crystal, case, theory, remark, mean differential reaction energy over the range from zero to this coverage [eV], mean energy change of the reaction on going from 1.5 nm⁻² to this coverage [eV]
Ge(110) with a full top-site H termination (one H per top Ge atom) after adsorbing 2.2 HCl per nm², "reaction HCl(g) → HCl(surface, split or whole), cell area 1.36 nm²", HSE06//r2SCAN+rVV10, "r2SCAN+rVV10 missed its lab check on metals; a rebuilt layer, which a real surface needn't reach", -0.14, -0.28